Simulation summary

| compound | space group | system | theory | remark | ω_max(Γ) [cm⁻¹] |
|---|---|---|---|---|---|
| LuAuO2 | R-3m | - | MACE-MPA-0 (machine-learned potential) | without LO-TO splitting | 603 |
| double perovskite LiLa2NbO6 | - | shear strain of +1.5% between the [001] and [010] directions | PET-OMAD-S+D3(BJ) (machine-learned potential) | without LO-TO splitting | 681 |
| Ca2HFCl2 | P-4m2 | - | SevenNet-l3i5+D3(BJ) (machine-learned potential) | without LO-TO splitting | 1025 |
| Sr2ScBiO6 | R-3 | - | r²SCAN | without LO-TO splitting | 714 |